Relaxed structures from a DFT study of these cases:
- solid Er(C11H24N3)(C5H5)2 (C11H24N3 has SMILES CC(C)[N-]C(=NC(C)(C)C)NC(C)C); molecular crystal
- gaseous Er(C11H24N3)(C5H5)2 (C11H24N3 has SMILES CC(C)[N-]C(=NC(C)(C)C)NC(C)C)

They can include metastable forms, forms that only their symmetry keeps from distorting, and reference structures, such as a clean host or a free molecule. Many lattices were held, and may come from another functional.

The crystal (Er(C11H24N3)(C5H5)2), relaxed in rev-vdW-DF2 with the lattice free:
{"group": "Pbca", "cell": {"a": 10.858, "b": 14.86, "c": 25.928}, "sites": [["C", "8c", 0.0156, 0.2395, 0.974], ["C", "8c", 0.0181, 0.7061, 0.2204], ["C", "8c", 0.0263, 0.5498, 0.7807], ["C", "8c", 0.0301, 0.7307, 0.6797], ["C", "8c", 0.0557, 0.6154, 0.9859], ["C", "8c", 0.0667, 0.1395, 0.6488], ["C", "8c", 0.0683, 0.6783, 0.0325], ["C", "8c", 0.0692, 0.0469, 0.6755], ["C", "8c", 0.0872, 0.1906, 0.8288], ["C", "8c", 0.0879, 0.0043, 0.0628], ["C", "8c", 0.0892, 0.5601, 0.1005], ["C", "8c", 0.1068, 0.207, 0.2628], ["C", "8c", 0.1439, 0.6402, 0.3605], ["C", "8c", 0.1662, 0.1466, 0.1049], ["C", "8c", 0.1714, 0.2285, 0.7929], ["C", "8c", 0.1771, 0.5495, 0.3504], ["C", "8c", 0.1853, 0.6622, 0.4109], ["C", "8c", 0.1938, 0.0716, 0.0662], ["C", "8c", 0.1968, 0.0301, 0.7], ["C", "8c", 0.2375, 0.515, 0.3949], ["C", "8c", 0.2425, 0.5844, 0.4323], ["Er", "8c", 0.1123, 0.1392, 0.3571], ["H", "8c", 0.0017, 0.0381, 0.0518], ["H", "8c", 0.0077, 0.6053, 0.7537], ["H", "8c", 0.0085, 0.1944, 0.9404], ["H", "8c", 0.0095, 0.7009, 0.4913], ["H", "8c", 0.0255, 0.0138, 0.2586], ["H", "8c", 0.0267, 0.6534, 0.8658], ["H", "8c", 0.0406, 0.0936, 0.5189], ["H", "8c", 0.0718, 0.5276, 0.6007], ["H", "8c", 0.0836, 0.6502, 0.9503], ["H", "8c", 0.0883, 0.1877, 0.0916], ["H", "8c", 0.0916, 0.1926, 0.6766], ["H", "8c", 0.0917, 0.6644, 0.2359], ["H", "8c", 0.095, 0.6848, 0.3343], ["H", "8c", 0.1079, 0.5485, 0.5342], ["H", "8c", 0.1081, 0.1387, 0.8572], ["H", "8c", 0.1126, 0.239, 0.4779], ["H", "8c", 0.1127, 0.5547, 0.9902], ["H", "8c", 0.1143, 0.7158, 0.6585], ["H", "8c", 0.1193, 0.5593, 0.7969], ["H", "8c", 0.1303, 0.1446, 0.6158], ["H", "8c", 0.1409, 0.1177, 0.1426], ["H", "8c", 0.1458, 0.1663, 0.2318], ["H", "8c", 0.1574, 0.5123, 0.315], ["H", "8c", 0.1645, 0.7041, 0.0334], ["H", "8c", 0.1749, 0.7272, 0.4299], ["H", "8c", 0.2002, 0.5377, 0.2173], ["H", "8c", 0.2073, 0.1014, 0.0275], ["H", "8c", 0.2134, 0.0801, 0.7306], ["H", "8c", 0.216, 0.0794, 0.4704], ["H", "8c", 0.2162, 0.0376, 0.5991], ["H", "8c", 0.2244, 0.5524, 0.8993], ["H", "8c", 0.2262, 0.5354, 0.6725], ["H", "8c", 0.2314, 0.7115, 0.789], ["H", "8c", 0.2468, 0.1906, 0.1104], ["N", "8c", 0.028, 0.5258, 0.1413], ["N", "8c", 0.0369, 0.6352, 0.0811], ["N", "8c", 0.1943, 0.5203, 0.0803]]}

A free molecule (21 C, 1 Er, 34 H and 3 N atoms), relaxed in rev-vdW-DF2:
59
pbc="F F F"
H -2.286 0.75 1.478
H 0.771 2.247 1.99
H -0.255 1.847 3.391
H 0.083 3.554 2.993
H -2.504 3.918 2.961
H -3.499 2.981 1.816
H -2.795 2.189 3.257
H -1.757 2.584 -1.317
H -0.758 3.794 -2.174
H -0.783 2.096 -2.725
H 1.791 1.912 -2.512
H 2.568 2.429 -0.992
H 1.8 3.636 -2.06
H -1.762 -2.023 3.451
H -1.773 -0.293 3.076
H -0.232 -1.177 3.092
H -3.417 -0.683 0.999
H -3.482 -2.382 1.507
H -2.989 -1.957 -0.158
H -0.925 -3.381 0.126
H -1.472 -3.775 1.778
H 0.163 -3.11 1.518
H -1.228 3.387 0.909
H 0.397 3.154 -0.092
H 0.729 0.445 -3.979
H -1.563 -0.407 -2.831
H 2.484 -1.603 -3.965
H -1.248 -3 -2.175
H 1.263 -3.739 -2.851
H 3.848 -2.707 -1.756
H 2.521 -3.623 0.403
H 4.24 -0.056 -1.439
H 2.094 -1.528 2.068
H 3.147 0.668 0.927
N -1.6 1.317 0.989
N 0.349 1.058 -0.412
N -0.618 -0.8 0.436
C -0.115 2.56 2.563
C -2.615 2.941 2.47
C -0.8 2.746 -1.836
C 1.716 2.613 -1.664
C -1.296 -1.25 2.82
C -2.915 -1.658 0.899
C -0.883 -3.063 1.18
C -1.359 2.6 1.672
C 0.391 2.421 -0.923
C -1.432 -1.632 1.33
C -0.629 0.548 0.36
C 0.546 -0.55 -3.577
C -0.665 -1.002 -2.991
C 1.468 -1.629 -3.575
C -0.493 -2.363 -2.633
C 0.826 -2.751 -2.988
C 3.524 -2.11 -0.906
C 2.818 -2.59 0.227
C 3.725 -0.715 -0.741
C 2.599 -1.491 1.104
C 3.16 -0.336 0.508
Er 1.125 -1.012 -1.032
